{"compound": "low-density a-InGaZnO4 (ρ = 5.53 g/cm³)", "system": "H atom (neighbours In at 2.23 Å (which has 5 O); nearest O at 1.76 and 2.51 Å; H at 2.27 Å) at an O vacancy holding two H (charge +1; as two H on metals; the missing O was bonded to 2 In, 1 Ga and 1 Zn; nearest metals Ga at 1.7 Å, Zn at 2.0 Å, In at 2.6 Å, In at 2.9 Å and Ga at 3.1 Å)", "method": "LAK on r²SCAN geometries", "remark": "a learned potential made the glass; the structure isn't a minimum in HSE06; this form is never the stable one in HSE06", "isotropic hyperfine constant A_iso of ¹H [MHz]": 907, "A_min(¹H) (hyperfine principal value of smallest magnitude) [MHz]": 901, "¹H hyperfine coupling tensor principal component (intermediate in magnitude) [MHz]": 910, "¹H HFCC (largest-magnitude principal component) [MHz]": 911}
{"compound": "amorphous indium gallium oxide with an atomic In:Ga ratio of 1:5", "system": "H atom (neighbours Ga at 1.68 Å (which has 4 O), In at 2.00 Å (5 O); nearest O at 2.52 and 2.54 Å; H at 2.20 Å) at an O vacancy holding two H (charge +1; as two H on metals; the missing O was bonded to 1 In and 3 Ga; nearest metals Ga at 2.1 Å, Ga at 2.3 Å, In at 2.3 Å, Ga at 2.9 Å and In at 3.6 Å)", "method": "LAK on r²SCAN geometries", "remark": "a learned potential made the glass; the structure isn't a minimum in HSE06; this form is never the stable one in HSE06", "isotropic hyperfine constant A_iso of ¹H [MHz]": 73.6, "A_min(¹H) (hyperfine principal value of smallest magnitude) [MHz]": 68.7, "¹H hyperfine coupling tensor principal component (intermediate in magnitude) [MHz]": 71.4, "¹H HFCC (largest-magnitude principal component) [MHz]": 80.8}